DFT results

Si–Si oxidation by HO$_{2}$⁻(aq) in silicon modeled as the Si(SiH$_{3}$)(OH)$_{2}$-SiH$_{3}$ cluster, 2 more waters included explicitly, 1 mol dm⁻³ etchant, oxidation proceeds stepwise by r²SCAN-D4/SMD//B3LYP-D4 (remark: this method missed its lab check) => largest free energy barrier at 25 °C measured from the reactants or any preceding minimum 26.5 kJ mol⁻¹, log10(k$_{Eyring}$/s⁻¹) per bond at 25 °C with 1 mol/L etchant 8.2
gas-phase ligand exchange Ru(acac)2(CO)2 + BH3 → RuH(acac)(CO)2 + BH2OC(CH3)(CHC(CH3)(O)), acac: acetylacetonate by ωB97X-D3(BJ) => ΔS$_{rxn}$ at 298 K and 1 bar 37.9 J/(mol K), zero-point energy correction to the reaction enthalpy 12.9 kJ mol⁻¹
hydroxylated α-Al$_{2}$O$_{3}$(0001) surface with 15.3 bridging OH groups per nm², F atom (in HF, which has no bond to the surface; bonded to H; accepting an H bond from O, donating an H bond to O) of reacted atomic F (turned into HF (with H from the slab, with no bond to the surface)), adsorbed at an areal density of 0.73/nm² by PBEsol ΔSCF on r²SCAN+rVV10 geometries (remark: its lab check passed, but had no case like this; other products may be lower) => F 1s binding energy (referenced to the vacuum level of the adsorbate-free surface, calibrated to one measured line) 689.35 eV
gallium vacancy near the heterointerface of pseudomorphic In$_{0.5}$Ga$_{0.5}$As grown on InP(001), 8.1 Å into the In0.5Ga0.5As from interface 1, at a site bonded to 4 As, Fermi level at the VBM of In0.5Ga0.5As, against α-Ga by HSE06 hybrid DFT (remark: one site in one model; a hybrid's energy for a metal is a doubtful reference; not checked against measurements) => E$_{f}$ (q = -2) 4.35 eV, E$_{f}$ (q = -3) 4.88 eV